DFT results

TiNbRu₃Ga [Amm2, #38], +3% strain along the [001] axis, no transverse cell relaxation; PET-OMat-S (machine-learned potential); wavenumber of the lowest-lying optical phonon at the Brillouin zone centre (negative if imaginary) 110.0 cm-1
HfSi₂GeO₈ [Cmmm, #65]; r²SCAN+rVV10; hole eff. mass (directional harmonic avg.) 1.589 m_0
CuAsN₂ [I4̄2d, #122], fixed CuPN₂ cell; HSE06; computed bandgap energy 2.54 eV
Ta2TiIr [Fm-3m]; HSE06; heat of formation -0.40 eV atom⁻¹